Computed values

rhombohedral lanthanum aluminate, migration of the S_O–V_O pair, path: the lowest for long-range travel, charge +2 / r2SCAN meta-GGA (remark: rough, as the host's stress is far from linear; a rival form or path lies close; an unconfirmed saddle; it may have changed its form; not checked against measurements) / lowest migration barrier over all orientations with uniaxial stress along [100] giving +1% strain: 1.226 eV